Simulation summary

| Formula | Space group | System | Functional | Remark | Result | observed |
|---|---|---|---|---|---|---|
| orthorhombic dicobalt phosphide | - | - | GGA-PBEsol | - | maximum first-shell bond length around phosphorus 2.500 Å | - |
| alpha-quartz SiO2 | P3221 | -1.5% biaxial strain in the (11-20) plane | GGA-PBEsol | - | energy difference ΔE with respect to the unstrained lattice 1.932 meV/atom; mean in-plane stress (negative in compression) -1.426 GPa | - |
| fcc scandium | - | - | WC | - | density of states within about 0.2 eV of the Fermi energy 1.852 states/eV per atom; ⟨vF⟩ 2.682 10⁵ m/s; Hill shear modulus 24.49 GPa; polycrystalline Young's modulus (Hill) 63.86 GPa; elastic stiffness constant C11 73.65 GPa; elastic stiffness constant C12 44.49 GPa | Sc (hexagonal, P63/mmc): shear modulus = 29.1 GPa, Young's modulus = 74.4 GPa |
| TaMo3 | Pm-3n | - | MACE-MPA-0 (machine-learned potential) | without LO-TO splitting | ω_max(Γ) 156 1/cm | - |
| GeSc2Te4 | R-3m | - | GGA-PBE | doubtful | density of states within about 0.2 eV of the Fermi energy 0.933 states/eV per atom | - |
| MnCl3 (manganic chloride) | - | atomically thin sheet | r²SCAN | - | theoretical bandgap energy 0.40 eV | - |
| Li3PS2Se2 | P-42m | Cmm2 configuration, 57% heteroatomic pairs | GGA-PBE | - | B0 30 GPa | - |
| Th2CeO6 | Immm | -0.8% uniaxial strain along [001] | r²SCANh | - | theoretical Eg^dir 3.088 eV | - |